| Crystal | Space group | System | Functional | Remark | Result |
|---|---|---|---|---|---|
| ordered FeGa0.25Al0.75(001) slab | Pmmm | - | RPBE | - | adsorption energy of O by RPBE -0.613 eV |
| Ni3NaO6(001) slab | C2/m | - | RPBE | relaxed again to a volume 9% larger than its try's | adsorption energy of O by RPBE 2.948 eV; adsorption energy of OOH by RPBE 3.83 eV; adsorption energy of O less that of OOH by RPBE -0.88 eV |
| hexagonal tungsten monocarbide(10-10) slab | - | - | RPBE | - | adsorption energy of O by RPBE -1.35 eV; adsorption energy of C by RPBE 0.27 eV; adsorption energy of C less that of O by RPBE 1.619 eV |
| Gd2Pt2Cd | P4/mbm | (201) surface | RPBE | - | adsorption energy of O by RPBE -1.634 eV; adsorption energy of OOH by RPBE 2.21 eV; adsorption energy of O less that of OOH by RPBE -3.85 eV |
| Mo3B2 | P4/mbm | - | RPBE | - | adsorption energy of O by RPBE -1.28 eV; adsorption energy of C by RPBE 1.91 eV; adsorption energy of C less that of O by RPBE 3.19 eV |
| 6H-Ir2ZnBa3O9(10-10) slab | - | - | RPBE | - | adsorption energy of O by RPBE 2.839 eV; adsorption energy of OOH by RPBE 3.36 eV; adsorption energy of O less that of OOH by RPBE -0.52 eV |
| Y2Pt3Cu | P63/mmc | (11-20) surface, slab: large | RPBE | - | adsorption energy of O by RPBE -1.18 eV |
| GdCo4Sn6 | I-42m | (001) surface | RPBE | - | adsorption energy of O by RPBE -0.18 eV |
| ThAu2Al2 | P4/nmm | (112) surface | RPBE | - | adsorption energy of O by RPBE -2.158 eV |
| NdIr2B2 | Fddd | (111) surface | RPBE | - | adsorption energy of O by RPBE -1.655 eV; adsorption energy of OOH by RPBE 2.09 eV; adsorption energy of O less that of OOH by RPBE -3.75 eV |
| KSn3As3 | Pnma | (001) surface | RPBE | relaxed again to a c axis 9% longer than its try's | adsorption energy of O by RPBE 0.21 eV; adsorption energy of CO by RPBE -0.12 eV; adsorption energy of O less that of CO by RPBE 0.33 eV |
| Mn3N4 | Pnma | (121) surface | RPBE | - | adsorption energy of O by RPBE 0.23 eV; adsorption energy of CO by RPBE -0.87 eV; adsorption energy of O less that of CO by RPBE 1.09 eV |
| CeIn3 | Pm-3m | (111) surface | RPBE | - | adsorption energy of O by RPBE -0.98 eV; adsorption energy of CO by RPBE -0.69 eV; adsorption energy of O less that of CO by RPBE -0.29 eV |
| Ga27As26N(110) slab | F-43m | - | RPBE | - | adsorption energy of O by RPBE 0.76 eV; adsorption energy of CO by RPBE -0.09 eV; adsorption energy of O less that of CO by RPBE 0.85 eV |
| CaFeSi | P4/nmm | (001) surface | RPBE | - | adsorption energy of O by RPBE -1.59 eV |
| Ga4Pd6Ba(20-21) slab | P-6m2 | - | RPBE | - | adsorption energy of O by RPBE -0.04 eV; adsorption energy of CO by RPBE -1.15 eV; adsorption energy of O less that of CO by RPBE 1.112 eV |